Simulation summary

r²SCAN predicts that an O atom (bonded to 3 In; 1.48 Å from the defect) at an O vacancy holding one H (charge +1; as H on metal; the missing O was bonded to 3 In; nearest metals In at 1.6 Å, In at 2.2 Å, In at 2.4 Å, In at 3.1 Å and In at 3.8 Å) in amorphous form of In$_{2}$O$_{3}$ (remark: not checked against measurements; a learned potential made the glass; includes a lasting rearrangement of the glass; without the cell's charged background, about 0.2 eV higher per unit of positive charge; with the core hole its sign may differ) has an O 1s XPS binding energy shift (initial-state approximation) referenced to the mean of all O sites in the defect-free film of 0.08 eV and an O 1s BE shift (initial state only, same atom, defective minus pristine) of 0.30 eV.
optB88-vdW//rev-vdW-DF2 predicts that Ru(tmm)(CO)3 adsorbed on Ru(10-15) (tmm: trimethylenemethane) (remark: the same calculation in rev-vdW-DF2 missed its lab check on binding energies) has a ΔG of adsorption at 200 °C and a pressure of 10 Pa, harmonic adsorbate model of -3.20 eV, a ΔG of adsorption at 300 °C and a pressure of 10 Pa, harmonic adsorbate model of -2.90 eV and a ΔG of adsorption at 400 °C and a pressure of 10 Pa, harmonic adsorbate model of -2.60 eV.
GGA-PBEsol gives interstitial N in a stack of amorphous SiO$_{2}$ between TiN(001) electrodes with 1.7 extra O per nm² (2.0 Å from the electrode's outer plane at interface 1, 8.6×10¹³ per cm²) (remark: one site in one model; another form of the defect shifts it differently; only its sign was checked against measurements) an electron Schottky barrier shift (positive if the effective work function rises) of 0.22 eV.
GGA-PBEsol gives W substituting for Al at the Σ3 (111)[1$\bar{1}$0] symmetric tilt grain boundary in RhAl with the CsCl structure (one solute atom per 0.61 nm²) (remark: not checked against measurements; the fracture surfaces are metastable) a solute-induced change in the work of separation per solute atom in the Rice-Wang model, lowest-energy site on either fracture surface (negative = embrittling) of -1.36 eV.
transition-state theory on RPBE//r²SCAN+rVV10 gives the etch step (*O)3SiBr + HF(g) → (*O)2SiBrF + *OH (HF breaking the Si-O back bond) on (101) surface of α-cristobalite SiO$_{2}$ with a single-silanol density of 4.9 nm⁻² (1.63 nm² cell) (remark: r2SCAN+rVV10 missed its lab check on barriers) a log₁₀ of the barrier-crossing rate (s⁻¹ per free site) from the gas phase at 25 °C and 1 Torr of -20.5, a log₁₀ of the barrier-crossing rate (s⁻¹ per free site) from the gas phase at 250 °C and 1 Torr of -10.7, a log₁₀ of the barrier-crossing rate (s⁻¹ per free site) from the gas phase at 600 °C and 1 Torr of -5.5, a log10 of the rate constant in s⁻¹ for passage from the adsorbed state through the TS at 25 °C of -15.0, a log10 of the rate constant in s⁻¹ for passage from the adsorbed state through the TS at 250 °C of -3.4 and a log10 of the rate constant in s⁻¹ for passage from the adsorbed state through the TS at 600 °C of 2.8.
rev-vdW-DF2//r²SCAN+rVV10 gives the reaction O-H* + PH2(tBu) → O-PH(tBu)* + H2 (PH2(tBu) = (tert-butyl)phosphine) on NH$_{2}$/OH/NH-terminated amorphous Si$_{2}$N$_{2}$O (1.7, 3.4 and 3.4 groups/nm², respectively) (1.18 nm² cell) (remark: not checked against measurements; its edge-sharing tetrahedra may be unusually reactive; one patch of a glass that a learned potential made; the slab has a lower form) a ΔE$_{rxn}$ (separated reactants → separated products) of -0.35 eV.
PBE0-D3(BJ)//ωB97X-D3(BJ) gives gaseous BF3(OH2) (name: aquatrifluoroboron) (remark: not checked against measurements; not a one-electron transition, so may not be a spectrum's first strong band) a negative-ion vertical detachment energy (ion made up of loosely held fragments) of 5.71 eV.
r²SCAN on r²SCAN+rVV10 geometries gives the reaction Si-N + NH3 → Si-NH2 + H-N of one molecule with one Si-N bond in amorphous Hf$_{2}$Si$_{2}$O$_{5}$N$_{2}$ network (lowest found in a search over such bonds) (remark: barely checked against measurements; a learned potential made the glass; probably about 0.2 eV too low, to judge by coupled cluster on molecules; the search is unsure in glasses with a metal; a higher saddle may lie on the way) a saddle-point energy (isolated molecule + pristine glass taken as zero) of 0.12 eV.
r²SCAN gives an O atom (bonded to 1 Ga and 2 Zn; 2.97 Å from the defect) at an O vacancy (charge 0; the missing O was bonded to 2 Ga and 1 Zn; nearest metals Zn at 1.6 Å, Ga at 1.8 Å, Ga at 1.8 Å, Zn at 3.2 Å and In at 3.4 Å) in amorphous InGaZnO$_{4}$ generated with a cooling rate of 270 K/ps (remark: not checked against measurements; a learned potential made the glass; with the core hole its sign may differ) an O 1s XPS binding energy shift (initial-state approximation) referenced to the mean of all O sites in the defect-free film of 0.04 eV and an O 1s BE shift (initial state only, same atom, defective minus pristine) of 0.23 eV.
rev-vdW-DF2 predicts that the reaction CH2N* → HCN* + H* on Si-terminated ZrSi2(021) (axes c < a < b) (remark: not checked against measurements) has a reaction energy with each species adsorbed separately of 0.22 eV.
optB88-vdW//rev-vdW-DF2 gives the surface reaction HI* + O* → OH* + I* on the Co/Si-terminated CoSi(100) surface (remark: not checked against measurements) a reaction energy with each species adsorbed separately of -1.17 eV.
r²SCAN+rVV10 predicts that the W interstitial ($\mathrm{W_{i}}$) in wurtzite CdS in P6$_{3}$mc, no. 186 has a r$_{min}$(W–S), charge state q = +3 of 2.56 Å, a r$_{min}$(W–S), charge state q = +2 of 2.54 Å and a r$_{min}$(W–S), charge state q = +1 of 2.35 Å.
CCSD(T)//ωB97X-D3(BJ) predicts that gas-phase ion-pair production with cation rearrangement (e⁻ + OCH$_{2}$CF$_{3}$ → CF$_{3}$CH$_{2}$⁺ + O⁻ + e⁻) (parent molecule: 2,2,2-trifluoroethoxyl radical) (remark: not checked against measurements) has a thermochemical threshold at 0 K of 11.45 eV.
r²SCAN+rVV10 predicts that the reaction C5H9O2* + H2O → tBuCOOH + OH* at a full inhibitor layer of pivalic acid (bound by tBuCOOH → C5H9O2* + ½ H2; 3.4 per nm²) on bare Cu(111) slab (1.48 nm² cell) has a d$_{TS}$(H–O) of the bond formed in the reaction of 1.22 Å, an O–H separation at the saddle point for the bond that breaks of 1.18 Å, a shorter of the two scissile oxygen–copper bond distances at the transition state of 2.04 Å, a longer of the two scissile O–Cu bond lengths in the TS geometry of 3.40 Å, a lower bound for the imaginary normal-mode frequency of the first-order saddle point of 308 cm^-1 and a ZPE correction to the transition-state energy, relative to the separated reactants of -0.04 eV.
LC-ωPBE-D3(BJ)/SMD//B3LYP-D4 predicts that the aqueous oxidation of the Si-H bond of Si(GeH3)2(OH)-H (a cluster model of SiGe) by H2O2 (3 further explicit waters, etchant at 1 mol/L, multistep oxidation) (remark: this method missed its lab check) has a maximum Gibbs energy rise from the reactants or any minimum to a later transition state at 25 °C of 138.2 kJ mol⁻¹ and a per-bond log10 TST rate (rate in s⁻¹) for 1 M etchant at T = 25 °C of -11.4.
PBEsol on rescaled r²SCAN geometries predicts that a free-standing (100) nanofilm (thickness 1.1 nm) of cubic Mo in Im$\bar{3}$m, no. 229 (7 atomic layers, 300 K, current along [011]) (remark: not checked against measurements; functionals differ widely on its moments) has a width-normalized ballistic conductance of 15.8 G₀/nm, a ballistic electrical conductance divided by cross-section area of 1.12 ×10¹⁵ S/m², a ballistic conductance per area normalized to the bulk value of 0.905 and a σ/σ$_{bulk}$ in the constant relaxation time approximation with τ = τ$_{bulk}$ of 0.460.
PBEsol on HSE06 geometries predicts that F on O's site next to interstitial H in α-Al2O3 in R-3c (charge +1, spin 1/2, about C1 symmetry, nucleus: F with 4 Al at 1.93 to 2.20 Å and 1 H at 2.01 Å, part of the defect, 2.01 Å from the atom with the most spin) (remark: this charge is never the stable one) has a Voronoi atomic spin population ρ of 0.034 electrons.
ωB97X-D3(BJ) gives gaseous Zr(OtBu)2 (name: bis(tert-butoxo)zirconium) a Zr–O distance (center to ligand) of 1.897 Å and an O–Zr–O angle of 124 deg.
ωB97M-V//ωB97X-D3(BJ) gives the gas-phase dissociative electron attachment e⁻ + Te(tBu)F → TeF⁻ + tBu (remark: not checked against measurements) a thermochemical threshold at 0 K of -0.02 eV.
r²SCAN molecular dynamics gives one impact of a neutral 25 eV He atom on bare (100) face of W (incident along the normal, on a line that passes 1.65 Å from W at the top and 1.80 Å from W at the top, slab at 0 K, depths below the host's highest atom, negative above it) (remark: one trajectory, not a mean) a distance between the projectile and the closest atom at time 0.4 fs of 3.49 Å, a distance between the projectile and the closest atom at time 2.3 fs of 2.93 Å, a distance between the projectile and the closest atom at time 4.1 fs of 2.42 Å, a distance between the projectile and the closest atom at time 6.1 fs of 2.00 Å, a distance between the projectile and the closest atom at time 8 fs of 1.72 Å and a distance between the projectile and the closest atom at time 10.1 fs of 1.44 Å.
r²SCAN ΔSCF on r²SCAN+rVV10 geometries predicts that an O atom (in OH; bonded to H, and to Si and Co of the surface) of reacted CF3COOH (split into OH (on Co and Si) and C2F3O (on Co and Si)) on (111)-oriented CoSi$_{2}$ with a bare surface ending in the atomic planes Si, Co, Si (coverage 0.91 per nm²) (remark: not checked against measurements; other products may be lower) has an O 1s BE shift (adsorbate-free surface WF added, ref. O bound to H and C in CF$_{3}$COOH gas) of -4.10 eV, an initial-state part of the O 1s shift (relative to O bonded to H and C in gaseous CF3COOH, after adding the adsorbate-free surface's work function) of -0.45 eV and a final-state (screening) part of the O 1s shift (relative to O bonded to H and C in gaseous CF3COOH, after adding the adsorbate-free surface's work function) of -3.65 eV.
RPBE on rescaled r²SCAN geometries gives a free-standing (100) nanofilm (thickness 0.76 nm) of cubic Rh in Fm$\bar{3}$m, no. 225 (4 atomic layers, with 6.9 O atoms/nm² adsorbed in an ordered layer on the top face) a N(E$_{F}$) per atom of the conductor of 1.85 states/(eV atom).
r²SCAN predicts that an ordered alloy with Sn substituting for 1 of 8 Si atoms in Si in Fd$\bar{3}$m, no. 227 (neutral Si7Sn cell of symmetry P-43m, in shear on (111) along [11-2], other stresses relaxed) (remark: on a k-mesh that may miss the band edges) has a computed band gap at 0% shear strain (highest occupied to lowest unoccupied level, zero if the dopant adds carriers) of 0.39 eV, a computed band gap at 1.4% shear strain (highest occupied to lowest unoccupied level, zero if the dopant adds carriers) of 0.33 eV, a computed band gap at 3.5% shear strain (highest occupied to lowest unoccupied level, zero if the dopant adds carriers) of 0.24 eV, a computed band gap at 7% shear strain (highest occupied to lowest unoccupied level, zero if the dopant adds carriers) of 0.15 eV, a computed band gap at 10.5% shear strain (highest occupied to lowest unoccupied level, zero if the dopant adds carriers) of 0.00 eV and a computed band gap at 14% shear strain (highest occupied to lowest unoccupied level, zero if the dopant adds carriers) of 0.00 eV.
PBE0-D3(BJ)//ωB97X-D3(BJ) gives the gas-phase dissociative ionization e⁻ + GeMe2Br2 → GeMeBr2⁺ + CH3 + 2 e⁻ (remark: not checked against measurements) a thermochemical threshold at 0 K of 10.68 eV.
PBEsol on r²SCAN geometries gives Ti incorporated on the Al sublattice (TiAl) in cubic NiAl in Pm$\bar{3}$m, no. 221 (rich limits set by the pure elements or spontaneous vacancies, ignoring other compounds) (remark: not checked against measurements) a dissolution energy of Ti from bulk Ti (Ni-rich) of -0.95 eV and a dissolution energy of Ti from bulk Ti (Al-rich) of 0.16 eV.
rev-vdW-DF2 gives an adlayer of atomic F on Ni/Si-terminated NiSi(010) (axes b < a < c) (1.16 nm² cell) (remark: not checked against measurements; the surface itself rearranges; at best metastable in rev-vdW-DF2; may be far too high, as forms that rebuild the surface were set aside) a ΔE$_{f}$ per adsorbate at 13.9 nm^-2 vs. F$_{2}$(g), mean of -3.70 eV and a ΔE$_{f}$ per adsorbate at 14.7 nm^-2 vs. F$_{2}$(g), mean of -3.58 eV.
HISS predicts that O_i near the a-HfO$_{2}$/a-In$_{3}$GaZn$_{2}$O$_{8}$ interface (2.8 Å into the amorphous HfO2 from interface 1, bonded to 3 Hf + 1 O at charge +2, bonded to 3 Hf at charge -2) (remark: one site in one model; a metastable level in HSE06; the glass itself may hold the carrier; the defect moves or rebonds away from this site; a charge may be bound only by the small cell; the same calculation in HSE06 missed its lab check) has an E(+2/+1) − E$_{V}$, with E$_{V}$ of amorphous In$_{3}$GaZn$_{2}$O$_{8}$ of 0.27 eV.
r²SCAN-D4/SMD//B3LYP-D4 gives the aqueous cleavage of the Ge-Ge bond of Ge(GeH3)(OH)2-GeH3 (a cluster model of germanium) by HF with HCl (3 further explicit waters, etchant at 1 mol/L, its parts already together, an alternative to the lowest path found, associative path) (remark: this method missed its lab check; ωB97M-V's barriers for Ge and SiGe are far above those from measured etch rates) a maximum Gibbs energy rise from the reactants or any minimum to a later transition state at 25 °C of 136.5 kJ mol⁻¹.
rev-vdW-DF2 on r²SCAN+rVV10 geometries predicts that single Zn atom on free-standing ML h-BN with an B-rich 5-7 tilt grain boundary (B-B bonds, misorientation 21.8°) (remark: not checked against measurements) has an E$_{b}$(top→bottom) through the sheet, referenced to the landing site of 5.10 eV and a ΔE‡ for upward passage through the sheet, relative to the landing site on the lower face of 5.11 eV.
LAK ΔSCF on r²SCAN geometries predicts that the nearest metal to an H on metal at interstitial H (charge -1) in amorphous In-Ga-Zn oxide (In:Ga:Zn = 5:1:3) (remark: not checked against measurements; a learned potential made the glass; without the cell's charged background, about 0.2 eV higher per unit of positive charge; some sites include a lasting rearrangement of the glass; most sites probably have a lower form) has a site-averaged In 3d CLS (9 In sites, site BE minus mean In BE in the defect-free film) of -0.21 eV, a lower end of the range of In 3d binding-energy shifts ΔE$_{b}$ at 9 In sites (zero at the In mean of the film without defects) of -0.51 eV, an In 3d core-level binding energy shift relative to the In average in the defect-free film (maximum over 9 sites where the atom is In) of 0.02 eV, a site-averaged Zn 2p CLS (7 Zn sites, site BE minus mean Zn BE in the defect-free film) of -0.15 eV, a lower end of the range of Zn 2p binding-energy shifts ΔE$_{b}$ at 7 Zn sites (zero at the Zn mean of the film without defects) of -0.33 eV and a Zn 2p core-level binding energy shift relative to the Zn average in the defect-free film (maximum over 7 sites where the atom is Zn) of 0.12 eV.
PBEsol at r²SCAN's lattice predicts that a F–B defect pair ($\mathrm{F_{i}}$–$\mathrm{B_{C}}$) in 4H-SiC (4H polytype, charge 0, Cs symmetry, local vibrational mode: the highest of 2, shared by the defect's B and F) (remark: may lie within the host's longitudinal optical band) has a vibrational frequency in the harmonic approximation of 991 cm^-1.
r²SCAN + SOC + Boltzmann transport with a constant mean free path gives orthorhombic Sc$_{5}$Re$_{2}$C$_{7}$ in Cmmm, no. 65 (r2SCAN structure, axes c < a < b) (remark: the same calculation in r2SCAN missed its lab check; a component's sign depends on the scattering that is assumed; so anisotropic that a polycrystal's value can lie far from the mean) a 295 K ordinary Hall coeff. (low field, B along a, − for electrons, + for holes) of 6.22 ×10⁻¹⁰ m³/C, an ordinary R$_{H}$ (B ∥ b, B → 0, 295 K) of -2.60 ×10⁻¹⁰ m³/C, an ordinary Hall resistivity per unit field ρ$_{H}$/B at 295 K for weak B along c (negative for electron-like conduction) of 16.0 ×10⁻¹⁰ m³/C and an orientation-averaged normal Hall coefficient at 295 K (low field, negative for n-type conduction) of 6.53 ×10⁻¹⁰ m³/C.